HSE06 on r²SCAN+rVV10 geometries run on 2H-MoSe2 (P63/mmc) with I on 6.25% of the Se sites (2.0×10²¹ cm⁻³), bulk layered crystal, periodic array of neutral dopants, at the undoped r2SCAN+rVV10 lattice, no spin-orbit coupling (remark: not checked against measurements; its carriers are neither clearly free nor bound) finished: calculated VBM-referenced mean energy of the in-gap impurity band (IB) for majority spin = 1.11 eV, calculated energy of the in-gap impurity band bottom in the majority-spin channel with respect to the valence band edge = 0.60 eV, calculated in-gap IB maximum, E_max − Ev (majority spin) = 1.78 eV, in-gap impurity band filling (majority spin) = 84 %, I character of the majority-spin in-gap impurity band = 9 %, proportion of the impurity-induced majority-spin gap states on the iodine atom's nearest neighbours = 72 %